We ran PBEsol on HSE06 geometries on a substitutional Mg impurity at the Al site paired with a substitutional N impurity at the O site in α-aluminum oxide (charge +3, spin 1/2, about C1 symmetry, nucleus: Al with 6 O at 1.84 to 1.97 Å, 2.73 Å from the atom with the most spin) (remark: the isotropic part lacks core polarization) and found that its isotropic component of the aluminum-27 hyperfine interaction is 19.8 MHz and its ²⁷Al anisotropic hyperfine constant b (A∥ = a + 2b) is 2.57 MHz. When a substitutional Na impurity at the Al site in AlN (aluminum nitride) (charge 0, spin 1, about Cs symmetry, nucleus: Al with 4 N at 1.87 to 1.88 Å, 1.88 Å from the atom with the most spin, mean of 2 alike) is calculated with DD-PBE0 on HSE06 geometries (remark: the isotropic part lacks core polarization), the isotropic component of the aluminum-27 hyperfine interaction is -14.6 MHz and the ²⁷Al anisotropic hyperfine constant b (A∥ = a + 2b) is 0.51 MHz. When a substitutional Al impurity at the Hf site paired with a substitutional Al impurity at the Hf site in monoclinic hafnia in P21/c (charge -1, spin 1/2, about C1 symmetry, nucleus: Al with 6 O at 1.87 to 2.03 Å, part of the defect, 1.92 Å from the atom with the most spin) is calculated with DD-PBE0 on HSE06 geometries (remark: this charge is never the stable one; the isotropic part lacks core polarization), the isotropic component of the aluminum-27 hyperfine interaction is -20.2 MHz and the ²⁷Al anisotropic hyperfine constant b (A∥ = a + 2b) is 1.03 MHz.